At the r2SCAN-D4//ωB97X-D3(BJ) level, the gas-phase reaction Si(CH3)3(N(CH3)2) + Si(OH)2(OSiH3)2 → Si(CH3)3(OSi(OH)(OSiH3)2) + HN(CH3)2 (second reactant: a molecular model of a geminal silanol; surface modeled: silica) (remark: not checked against measurements) shows a heat of reaction ΔH at 298 K of -76.4 kJ/mol.

According to rev-vdW-DF2//r2SCAN+rVV10, the reaction [C5H14NSi]* + Hf(NMe2)4 → NMe2* + [C5H14NSi]Hf(NMe2)3* (Hf(NMe2)4 = tetrakis(dimethylamido)hafnium) at a full inhibitor layer of (dimethylamino)trimethylsilane (bound by SiMe3(NMe2) → SiC5H14N* + ½ H2; 2.0 per nm²) on clean Co(0001) surface (1.47 nm² cell) (remark: not checked against measurements; a structure isn't fully relaxed; from a constrained structure, not a true saddle) has an energy of the transition state with respect to the separated reactants of 1.63 eV and an activation barrier relative to the adsorbed state of 2.35 eV.

According to r2SCAN+rVV10, a gain peak (mostly the symmetric C-H stretch of CH3 bonded to C) in the infrared difference spectrum (after less before, reacting groups only, field normal to the surface, 20 cm-1 line width) of the step OH* + EtSH → SEt* + H2O on hydroxylated (1̄11)-oriented monoclinic HfO₂ surface with 2.3 × 10¹⁴ terminal and 2.3 × 10¹⁴ bridging OH per cm² (1.3 nm² cell) (remark: not checked against measurements; the product may have lower forms) has an IR intensity gain per cell, expressed as a single line of equal peak height of 1.7 km/mol.

At the ωB97M-V//r2SCAN+rVV10 with a CCSD(T) cluster correction level, the reaction O-H* + benzaldehyde → O-(benzaldehyde·H)* on methylated amorphous SiO2 (a model of SiOCH), with 2.8 Si-CH3 and 1.4 OH per nm² (1.45 nm² cell) (remark: r2SCAN+rVV10 missed its lab check on barriers; one patch of a glass that a learned potential made; the slab may have a lower form) shows an energy of the transition state with respect to the separated reactants of 0.92 eV.

According to r2SCAN+rVV10, one bismuth atom on an unsupported, defect-free monolayer of 1T-PtSe₂ (at the transition state for passing through) has a ΔE_def(sheet) of 6.40 eV.

According to LAK on r2SCAN geometries, an In atom (neighbours O at 2.05, 2.11, 2.14, 2.15 and 2.38 Å; nearest metal In at 3.25 Å; 5.52 Å from the defect) at an O vacancy (charge +1; the missing O was bonded to 4 In; nearest metals In at 2.2 Å, In at 2.2 Å, In at 2.3 Å, In at 2.3 Å and Ga at 3.8 Å) in a-InGaZnO (In:Ga:Zn = 3:1:1) (remark: a learned potential made the glass; it may ionize in a larger cell; this form is never the stable one in HSE06) has a l = 0 component of the spin population in the atom's PAW augmentation sphere of 0.002 electrons, a np↑ − np↓ within the atomic PAW sphere of 0.002 electrons and a nd↑ − nd↓ in the atom's PAW sphere of 0.000 electrons.

At the r2SCAN+rVV10 level, polar orthorhombic (Pca21) ZrO₂ with Be on 3.12% of the cation sites and compensating vacancies on 1.56% of the O sites (stress-free, one quasi-random Zr31BeO63 cell, uniform polarization reversal through the tetragonal structure) shows a mean anion displacement relative to the cations of 0.537 angstrom and an effective anion charge averaged over the switching path of -1.98 e.

According to scalar-relativistic PBE0, an isolated neutral Ag–Ba atom pair (lowest electronic state found, spin-unrestricted) (remark: unlike r2SCAN's) has a difference between the numbers of majority- and minority-spin electrons at 0.6 Å of 5 and a difference between the numbers of majority- and minority-spin electrons at 0.7 Å of 5.

According to DFT-HSE06, wurtzite AlN doped with Sc (25% of all cation sites), with the dopants filling adjacent c-planes in sequence (stress-free, Al36Sc12N48 cell, single domain) has a piezoelectric tensor component e33 of 1.42 C/m², a piezoelectric tensor component e31 of -0.49 C/m², a piezoelectric tensor component e15 of -0.43 C/m² and a clamped-film piezoelectric coefficient e31,f of -1.04 C/m².

According to DFT-r2SCAN, an O atom (bonded to 3 In and 1 Ga; 3.90 Å from the defect) at interstitial H (charge -1; as a hydroxyl; nearest metals In at 2.5 Å, In at 2.6 Å, In at 2.6 Å, Ga at 2.9 Å and In at 3.0 Å) in a-InGaZnO (In:Ga:Zn = 1:2:1) (remark: such values missed their lab check; a learned potential made the glass; it may ionize in a larger cell; metals trap two of the electrons, and in HSE06 such forms are almost never as stable as charge +1; includes a lasting rearrangement of the glass) has a ¹⁷O quadrupole coupling constant (C_Q) of -1.24 MHz and a ηQ of 0.86.

At the transition-state theory with Eckart tunneling on PBE0-D3(BJ)//ωB97X-D3(BJ) level, the addition WO₂Cl₂(g) + Si₂H₆(g) → WO(SiH₃O)(SiH₃)Cl₂(g) (remark: not checked against measurements; may be far slower at low pressure) shows a log10 k at 100 °C (high-pressure limit, k in cm³ molecule⁻¹ s⁻¹) of -30.1, a log10 k at 200 °C (high-pressure limit, k in cm³ molecule⁻¹ s⁻¹) of -26.9, a log10 k at 300 °C (high-pressure limit, k in cm³ molecule⁻¹ s⁻¹) of -24.8 and a log10 k at 400 °C (high-pressure limit, k in cm³ molecule⁻¹ s⁻¹) of -23.3.

At the r2SCAN+rVV10 level, a Cl atom (bonded to 3 Mo of the surface; one of 2 alike) of reacted TiCl4 (split into Cl2Ti (on Mo) and 2 × Cl (on Mo)) on bare Mo(110) (coverage 0.89 per nm²) (remark: other products may be lower) shows a closest Cl–Mo contact distance to the surface of 2.51 angstrom, a longest Cl–Mo bond length to the surface of 2.58 angstrom and a perpendicular height above the outermost heavy atom of the adsorbate-free substrate of 1.9 angstrom.

At the PBEsol ΔSCF on r2SCAN+rVV10 geometries level, an I atom (in I3Ti; bonded to Ti, and to Al of the surface; one of 3 alike) of reacted TiI4 (split into I3Ti (on Al and O) and I (on Al)) on bare α-Al2O3(0001) (coverage 0.73 per nm²) (remark: its lab check passed, but had no case like this; other products may be lower; less sure, as electrons probably drifted into a level that the hole pulls down) shows a binding energy Eb of the iodine 3d5/2 level with respect to the vacuum level of the surface without adsorbates (calibrated to one measured line) of 625.34 eV.

At the DFT-r2SCAN level, t-phase (P42/nmc) Hf₀.₅Zr₀.₅O₂ with Ge dopants on 6.25% of cation sites and non-charge-compensating vacancies on 3.12% of O sites (stress-free, one quasi-random Hf15Zr15Ge2O62 cell) (remark: not checked against measurements; the tetragonal cell has distorted in this method) shows a short lattice constant of the pseudocubic cell of 5.081 angstrom, a pseudocubic lattice parameter bpc, with apc ≤ bpc ≤ cpc of 5.095 angstrom and a longest cell edge in the pseudocubic setting of 5.221 angstrom.

According to DFT (LDA), a 5-layer stack of BN in Ab Ca Bc Cb Ba stacking (sites lettered from the bottom, anions in capitals) (remark: not checked against measurements) has a vdW gap d_vdW between layers 1 and 2 from the bottom (atomic plane to atomic plane) of 3.228 angstrom, a vdW gap d_vdW between layers 2 and 3 from the bottom (atomic plane to atomic plane) of 3.228 angstrom, a vdW gap d_vdW between layers 3 and 4 from the bottom (atomic plane to atomic plane) of 3.248 angstrom and a vdW gap d_vdW between layers 4 and 5 from the bottom (atomic plane to atomic plane) of 3.223 angstrom.

According to HSE06+rVV10 on r2SCAN+rVV10 geometries, one Cd atom on free-standing monolayer h-BN with a four-atom hole (one N and its three neighbours) (where it lands, in a periodic sheet of 68 atoms) has a top filled electronic level, measured from the vacuum level on the side where the atom sits of -6.59 eV and a lowest unoccupied level relative to vacuum on the atom side of -5.52 eV.

At the r2SCAN on r2SCAN+rVV10 geometries level, a surface Ru atom (bonded to 9 Ru, and to Cl of the adsorbate; level with the adsorbate-free surface's top heavy atom; one of 4 alike) beside intact adsorbed WCl5 on clean Ru(0001) surface (coverage 0.99 per nm²) (remark: at best metastable, as a reacted form is lower) shows a ground-state Bader charge of Ru of 0.05 e, a final-state Bader charge of Ru, including the core-hole charge of -0.22 e and an initial-state Ru 3d5/2 CLS range over like atoms (max − min) of 0.05 eV.

According to PBE0-D3(BJ)//ωB97X-D3(BJ), dissociative electron attachment to gas-phase RuOBr₄ yielding O⁻ and RuBr₄ (remark: not checked against measurements) has a thermodynamic threshold (T = 0 K) of 1.78 eV.

According to r2SCAN+rVV10, a Pca2_1 Hf₀.₅Zr₀.₅O₂ (011) slab in vacuum (8 cation layers) (polar axis c, Hf and Zr in alternate planes, at -1.5% biaxial strain, with 1 × (OH⁻ added on the positive face and H⁺ added on the negative face) per 36 Å² cell) (remark: not checked against measurements) has a distance between cation planes 7 and 8, counting from the positively polarised side of 1.655 angstrom.

At the transition-state theory on rev-vdW-DF2//r2SCAN+rVV10 level, the reaction N-H* + Ru(tmm)(CO)3 → N-Ru(CO)3(tmm·H)* (Ru(tmm)(CO)3 = tricarbonyl(trimethylenemethane)ruthenium) at a full inhibitor layer of methanesulfonic acid (bound by MeSO3H + NH2* → CH3SO3* + NH3; 3.4 per nm²) on amorphous Si₃N₄ with 4.3 NH₂ and 4.3 NH per 100 Å² of surface (1.16 nm² cell, gas at 10 Pa) (remark: not checked against measurements; a higher saddle may lie on the way; from a constrained structure, not a true saddle; its edge-sharing tetrahedra may be unusually reactive; one patch of a glass that a learned potential made; the slab has a lower form; the true top may be higher; with estimated vibrations) shows a decadic logarithm of the rate coefficient in s⁻¹ for reaction out of the adsorbed state at 250 °C of -15.8.

At the DD-PBE0 on r2SCAN geometries level, an additional lead atom in the amorphous Al₂O₃ matrix (charge +1, Fermi level at mid-gap, mean over cells' lowest sites) (remark: not checked against measurements; a learned potential made the glass; the glass settled further in some cells) shows a solution energy relative to a free Pb atom of -0.36 eV.

According to optB88-vdW//r2SCAN+rVV10, bis(ethylbenzene)molybdenum adsorbed on a full inhibitor layer of bis(dimethylamino)dimethylsilane (bound by SiMe2(NMe2)2 → SiC4H12N* + C2H6N*; 1.3 per nm²), less one molecule per cell, on bare W(110) (1.48 nm² cell) (remark: not checked against measurements; a structure isn't fully relaxed; crowded by its periodic images) has a ΔE_ads for the molecularly adsorbed state (negative = stable) of -2.61 eV.

At the r2SCAN+rVV10//rev-vdW-DF2 level, MoO(OH)* dissociation to MoO₂* + H* over the hexagonal MoSi₂(101̄1) surface with Si termination (remark: this method puts whole depositions too far uphill) shows a reaction energy at infinite separation of the adsorbed species of -0.40 eV.

According to HISS, substitutional F at the O site in a-InGaZnO with In:Ga:Zn = 4:2:3 (remark: a learned potential made the glass; not checked against measurements; some of its traps are shallow in r2SCAN, and may ionise in a larger cell) has a standard deviation of the ε(+1/-1) transition level across defect sites of 0.24 eV.

According to DFT-r2SCAN, titanium substituting for lithium in ferroelectric LiTaO₃ (remark: this charge state isn't settled) has a shortest Ti–O bond length, q = +1 of 2.05 angstrom and a displacement of Ti from the lattice site in charge state +1 of 0.22 angstrom.

According to rev-vdW-DF2, CH₂C* on the N-terminated ε-TaN(101̄1) surface has a net atoms-in-molecules (AIM) charge of the adsorbate of -1.14 e, a ΔΦ (after minus before adsorption) at one adsorbate per 1.12 nm² of 0.08 eV and a highest harmonic vibrational frequency of the adsorbate of 3032 cm⁻¹.

According to HSE06 (partly with r2SCAN force constants) + T-matrix and Boltzmann transport, As on Al's site in wurtzite AlN (P63mc) (charge +2, no free-carrier scattering, 1e20 defects/cm³, averaged over directions) (remark: the same calculation in r2SCAN missed its lab check on dopants that give free carriers) has a phonon thermal conductivity at 300 K with the defect's mass mismatch but unchanged force constants of 182 W m-1 K-1.

At the rev-vdW-DF2 level, the reaction NbCp2* → Nb(cyclo[CCHCHCHCH])(Cp)* + H* on Si-terminated NbSi2(10-12) (remark: this method puts whole depositions too far uphill) shows a reaction energy at infinite separation of the adsorbed species of -0.85 eV.

According to optB88-vdW//r2SCAN+rVV10, the reaction HfCp(NMe2)3 → Hf(C5H5)(NMe2)2* + NMe2* (HfCp(NMe2)3 = (cyclopentadienyl)tris(dimethylamido)hafnium) at a full inhibitor layer of 1-octanethiol (bound by OctSH → C8H17S* + ½ H2; 6.1 per nm²), less one molecule per cell, on clean Cu(111) surface (1.48 nm² cell) (remark: not checked against measurements; a lower path may exist; a surface atom is drawn up, over an unknown barrier; an inhibitor lifts off the surface, over an unknown barrier; from a constrained structure, not a true saddle; includes a rearrangement of the surface; the inhibitors move aside, over an unknown barrier) has an energy of the transition state with respect to the separated reactants of 6.07 eV, an activation barrier relative to the adsorbed state of 6.88 eV and a shift of the transition-state energy by the inhibitor, inhibited less uninhibited surface, each at its best site of 6.47 eV.

According to binary-encounter-Bethe (BEB) theory on Hartree-Fock orbitals with an ωB97M-V threshold, gaseous Mo(CO)3(PMe3) (name: tricarbonyl(trimethylphosphine)molybdenum) (remark: not checked against measurements; Hartree-Fock's electronic state may differ from DFT's) has a rate coefficient for ionization by electron impact (Maxwell–Boltzmann distribution, k_BT_e = 2 eV) of 1.4e-15 m³/s, a rate coefficient for ionization by electron impact (Maxwell–Boltzmann distribution, k_BT_e = 3 eV) of 7.8e-15 m³/s, a rate coefficient for ionization by electron impact (Maxwell–Boltzmann distribution, k_BT_e = 5 eV) of 3.9e-14 m³/s and a rate coefficient for ionization by electron impact (Maxwell–Boltzmann distribution, k_BT_e = 10 eV) of 1.8e-13 m³/s.

According to LC-ωPBE-D3(BJ)/SMD//B3LYP-D4, the aqueous cleavage of the Si-O bond of Si(OSiH3)(OH)F-OSiH3 (a cluster model of SiO2) by HF with H3O⁺ (3 further explicit waters, etchant at 1 mol/L, its parts already together, associative path) (remark: this method missed its lab check) has a G_rel of the reactant complex (RC) at 25 °C, with the infinitely separated reactants set to zero of 29.8 kJ/mol, a G_rel of the Si–F bond-forming, H-transfer transition state TS1 (25 °C, zero at separated reactants) of 58.9 kJ/mol, a Gibbs energy change from the separated reactants to the first intermediate (adduct) at 25 °C of 44.1 kJ/mol, a free energy of the hydrogen-transfer transition state TS2 with respect to the isolated reactants at 25 °C of 43.0 kJ/mol, a relative Gibbs energy of the adduct INT2 (25 °C, separated reactants as zero) of 33.4 kJ/mol and a relative Gibbs energy of TS3 (Si-O scission, 25 °C, separated reactants = 0) of 48.1 kJ/mol.

According to r2SCAN + defect scattering theory, Al₃Lu (Pm3̄m, #221) (remark: not checked against measurements; this defect holds the excess only below a site fraction of about 7e-08 at 400 °C) has an off-stoichiometry residual resistivity coefficient per at.% Lu excess, for Lu-rich material with V_Al vacancies at low defect concentration of 44.4 micro-ohm cm.